- a-In-Ga-O (cation ratio In:Ga = 2:1), In atom (bonded to 6 O; 3.26 Å from the defect) at interstitial H (charge +1; as a hydroxyl; nearest metals In at 2.5 Å, In at 2.7 Å, In at 2.7 Å, In at 2.8 Å and In at 2.9 Å): r2SCAN (remark: not checked against measurements; a learned potential made the glass; without the cell's charged background, about 0.2 eV higher per unit of positive charge; with the core hole its sign may differ) initial-state In 1s core-level binding energy shift relative to the In average in the defect-free film 0.01 eV, In 1s binding energy shift in the initial-state approximation, relative to the same atom without the defect 0.05 eV
- cobalt monosilicide (space group P2₁3), suspended (100)-oriented film, 1.75 nm in thickness,, 32-atomic-layer slab, both surfaces Co/Si-terminated and cut 0.87 Å above the next Co/Si layer, ordered O adlayer on the top surface at 5.2 atoms/nm²: r2SCAN (remark: magnetic here, unlike the bulk, perhaps spuriously) largest local magnetic moment on any atom 0.95 μ_B, lowest site magnetic moment (largest moment taken as positive) -0.16 μ_B, summed site magnetic moments Σm_i per 33-atom cell 3.45 μ_B
- amorphous Ga-Zn oxide (Ga:Zn = 2:1), Ga atom (with a share of the trapped electrons; neighbours O at 1.90, 1.92 and 1.93 Å; nearest metal Ga at 2.42 Å; 1.61 Å from the defect) at an O vacancy with one H 3.6 Å away (charge -1; as H on metal; the missing O was bonded to 2 Ga and 1 Zn; the metals nearest to the vacant site are Ga at 1.5 Å, Ga at 1.6 Å, Zn at 2.1 Å, Ga at 3.2 Å and Ga at 3.2 Å): HSE06 ΔSCF on r2SCAN geometries (remark: not checked against measurements; a learned potential made the glass; metals trap two of the electrons; includes a lasting rearrangement of the glass; without the cell's charged background, about 0.2 eV higher per unit of positive charge) Ga 2p core-level shift (CLS) from the mean Ga binding energy in the pristine film -0.59 eV
- amorphous In-Ga-Zn-O (In:Ga:Zn = 1:3:2), Ga atom (bonded to 5 O; 3.01 Å from the defect) at an O vacancy (charge +2; the missing O was bonded to 3 Ga and 1 Zn; nearest metals Ga at 2.1 Å, Ga at 2.3 Å, Ga at 2.3 Å, Zn at 2.4 Å and Ga at 3.0 Å): HSE06 on r2SCAN geometries (remark: such values missed their lab check; a learned potential made the glass) quadrupole interaction constant C_Q of the ⁷¹Ga nucleus -21.5 MHz
- hafnium (space group P6₃/mmc), Ga impurity: PBEsol on r2SCAN geometries (remark: the same calculation in r2SCAN missed its lab check on differences between solutes) activation energy for vacancy-mediated diffusion at equilibrium, referenced to the most stable site 3.14 eV
- Ag-doped (112̄3)[11̄00] symmetric tilt GB in hcp Ru, on the Ru site under the strongest compression, 1 solute/0.83 nm²: r2SCAN (remark: this method missed its lab check) segregation energy from substitutional solution in bulk ruthenium (negative when the solute is bound) -0.17 eV
- reaction Al(N(CH3)2)2Cl* → Al(N(CH3)2)Cl* + N(CH3)2* on Al/Cu-terminated θ-CuAl2(101): rev-vdW-DF2 (remark: this method missed its lab check) activation energy from the adsorbed reactant 0.64 eV, apparent activation energy relative to the gas-phase reactant -1.83 eV
- amorphous In-Ga-Zn-O (In:Ga:Zn = 3:2:1), O atom (bonded to 2 In and 1 Ga; 2.71 Å from the defect) at an O vacancy (charge 0; the missing O was bonded to 2 In and 1 Ga; nearest metals In at 1.5 Å, In at 1.8 Å, Ga at 2.2 Å, In at 3.6 Å and Ga at 3.7 Å): r2SCAN (remark: such values missed their lab check; a learned potential made the glass; the structure isn't a minimum in HSE06) NQCC C_Q for ¹⁷O 5.25 MHz, η_Q 0.77
- titanium mononitride (space group Fm3̄m), Hf_Ti, chemical potentials bounded by the elemental phases or spontaneous vacancy formation, competing compounds not considered: PBEsol on r2SCAN geometries (remark: not checked against measurements) Hf impurity formation energy in the Ti-rich limit, referenced to bulk Hf -0.67 eV, Hf impurity formation energy in the N-rich limit, referenced to bulk Hf -3.21 eV
- H transfer from adsorbed C₂H₆ to the Si/Ti-terminated C54-TiSi₂(131) surface (unit cell with a < b < c) to give C₂H₅* and H*: harmonic transition-state theory on r2SCAN+rVV10//rev-vdW-DF2 (remark: the same calculation in rev-vdW-DF2 missed its lab check on barriers; the barrier may be too low, as DFT didn't follow the whole path) log10(k_1/s⁻¹), forward step, T = 200 °C 3.3, log10(k_1/s⁻¹), forward step, T = 300 °C 4.7, log10(k_1/s⁻¹), forward step, T = 400 °C 5.7, log10 of the reverse rate constant in s⁻¹ at 300 °C, per site at unit coverages 7.5, log10 of the reactive sticking probability at 300 °C -4.9
- ordered Sc₀.₁₂₅Al₀.₈₇₅N (space group Cm), Siᵢ, ordered compound, μ_i set to the pure elements: HSE06 (remark: a lower state may be missing; not checked against measurements) formation energy (E_F = E_g/2) 5.50 eV, q minimizing the formation energy E_f(q) at E_F = E_g/2 above the VBM 2 e, formation energy (charge +2, Fermi level at VBM) 0.15 eV, formation energy (charge 0, Fermi level at VBM) 7.54 eV
- amorphous In-Ga-Zn-O (In:Ga:Zn = 2:3:1), O vacancy with one H 3.0 Å away (charge 0; as H on metal; the missing O was bonded to 2 In, 1 Ga and 1 Zn; the metals nearest to the vacant site are In at 1.9 Å, In at 2.0 Å, In at 2.6 Å, In at 2.9 Å and In at 3.4 Å): LAK on r2SCAN geometries (remark: not checked against measurements; a learned potential made the glass; the structure isn't a minimum in HSE06; this form is never the stable one in HSE06) standard deviation σ of the entire In, Ga and H hyperfine pattern in ESR 213.0 mT, second-moment width √M_2 of the full In, Ga and H ESR hyperfine envelope omitting the nucleus with the largest share of M_2 91.7 mT, spin PR (fraction of the ~170-atom supercell) 0.052
- bare monoclinic ZrO2(-111), surface Zr atom (bonded to 6 O, and to Cl of the adsorbate; 1.3 Å below the adsorbate-free surface's top heavy atom; one of 4 alike) beside reacted SiMeCl3 (split into CH3Cl2Si (on O and Zr) and Cl (on Zr)), coverage 0.75 per nm²: r2SCAN on r2SCAN+rVV10 geometries (remark: other products may be lower) ground-state Bader charge of Zr 2.63 e, QTAIM charge of Zr in the presence of the core hole, including the hole's charge 2.66 e, range of initial-state Zr 3d5/2 core-level shifts among like atoms (max − min) 0.37 eV
- α-cristobalite SiO2(101) with 4.9 single silanols per nm², reaction O-GaMe2* + AcOH → O-GaMe(OAc)* + CH4 (co-reactant's ligand exchange; following O-H* + GaMe3 → O-GaMe2* + CH4; the grafted Ga is bonded to one O and one OH of the surface), 1.63 nm² cell: RPBE//r2SCAN+rVV10 (remark: not checked against measurements) reaction energy after byproduct desorption, relative to the separated reactants -1.13 eV, overall reaction energy at the most favourable site found (isolated reactants → isolated products) -1.27 eV, net energy change for adsorption plus surface reaction, starting from separated reactants and excluding product desorption -0.65 eV
- the gas-phase abstraction SiH2I2 + SiCl3 → SiH2I + SiCl3I: PBE0-D3(BJ)//ωB97X-D3(BJ) ΔH_r(T = 298 K) 0.2 kJ/mol
- hydroxylated α-Al₂O₃(0001) surface with 15.3 bridging OH groups per nm², band of the Al-O stretch of OH bonded to two Al (3 modes per cell) at the reacting site after the step O-H* + HfI4 → O-HfI3* + HI, lateral cell size 1.4 nm²: PBEsol (remark: not checked against measurements; the product may have lower forms; less sure, as it couples to atoms that were held) infrared intensity I_⊥ (per cell, field perpendicular to the surface plane) 21 km/mol